{"compound": "potassium promethium yttrium sulfide (K₃PmY₂S₆)", "space_group": "C2/m, #12", "method": "r²SCAN+rVV10", "hole effective mass along b [m_0]": 0.68, "hole effective mass along a [m_0]": 0.68, "effective hole mass along the ab-plane normal [m_0]": 3.6}
{"compound": "rubidium magnesium scandium chloride (RbMgScCl₆)", "space_group": "P3̄1c, #163", "method": "r²SCAN+rVV10", "hole effective mass in the ab plane [m_0]": 3.6, "effective hole mass along the crystallographic c axis [m_0]": 41}
{"compound": "C8H14ClGaN6S2", "space_group": "P-1", "method": "r²SCAN+rVV10", "effective mass of holes at an angle of 31° to [101] [m_0]": 2.1, "effective mass of holes at an angle of 13° to [111̄] [m_0]": 21}
{"compound": "Ag₂As₂O₇", "space_group": "C2/c, #15", "method": "DFT (r2SCAN)", "effective hole mass along the crystallographic c axis [m_0]": 1.5, "hole effective mass along b [m_0]": 4.9}
{"compound": "C₅H₅Cs (cyclopentadienylcesium)", "space_group": "Pnma, #62", "method": "r²SCAN+rVV10", "effective hole mass along the crystallographic c axis [m_0]": 4.3, "hole effective mass along b [m_0]": 5.4, "hole effective mass along a [m_0]": 18}
{"compound": "C₁₂H₁₄N₈S₂", "space_group": "C2/c, #15", "method": "r²SCAN+rVV10", "hole effective mass mh* at 6° from [001] [m_0]": 2.6, "hole effective mass along b [m_0]": 3.5, "mh at 6° to the (100) plane normal [m_0]": 30}
{"compound": "manganese platinum oxide (MnPtO₄)", "space_group": "P2₁/c, #14", "method": "r²SCAN+U", "effective mass of holes at an angle of 14° to [101̄] [m_0]": 2.2, "effective mass of holes at an angle of 14° to [101] [m_0]": 3.4, "hole effective mass along b [m_0]": 4.5}
{"compound": "La₆N₃S₄Br", "space_group": "Pnma, #62", "method": "DFT (r2SCAN)", "hole effective mass along b [m_0]": 0.92, "hole effective mass along a [m_0]": 7.5}
{"compound": "lithium silver fluoride (LiAgF₆)", "space_group": "R3̄, #148", "method": "DFT (r2SCAN)", "hole effective mass in the ab plane [m_0]": 5.3, "effective hole mass along the crystallographic c axis [m_0]": 3.9}
{"compound": "Nb2Co2AlBi", "space_group": "I-42d", "method": "DFT (r2SCAN)", "hole effective mass in the ab plane [m_0]": 0.78, "effective hole mass along the crystallographic c axis [m_0]": 2.0}
{"compound": "ordered NaGa₀.₅Al₀.₅S₂", "space_group": "I4̄, #82", "method": "DFT (r2SCAN)", "hole effective mass in the ab plane [m_0]": 1.5, "effective hole mass along the crystallographic c axis [m_0]": 0.64}
{"compound": "CsNiCl₃ (cesium nickel trichloride)", "space_group": "P6₃/mmc, #194", "method": "r²SCAN+U+rVV10", "hole effective mass in the ab plane [m_0]": 5.0, "effective hole mass along the crystallographic c axis [m_0]": 3.7}